Computed values

Ag2BeSiTe4 (I-42m), (101) surface | DFT-r2SCAN (remark: perhaps lowered by a distortion) | surface energy 0.2 J/m2